First-principles data

Zr3Ag4Zn2 [Cccm] / r2SCAN meta-GGA / formation enthalpy: -0.16 eV/atom
La3GaSe6 [Cmc21] / r2SCAN+rVV10 / formation enthalpy: -1.93 eV/atom
AgGaAl4S8 [P-42m] / r2SCAN meta-GGA / formation enthalpy: -1.06 eV/atom
MgZnSi2P4 [I-4] / r2SCAN meta-GGA / formation enthalpy: -0.45 eV/atom